DFT results

Compound & Symmetry & experiment & Method & DOS near E$_F$ (about ±0.4 eV) [states/eV per atom] & Spin polarization P close to the Fermi level [%] & Largest atomic spin magnetic moment [μ_B] \\
\hline
NiFe & Pmmn & Fe0.5Ni0.5 (alloy, Fm-3m): ordered moment 2.54 μB (single crystal, for Fe, 300 K, disordered, neutron scattering) & LAK & 0.660 & -63.89 & 2.912 \\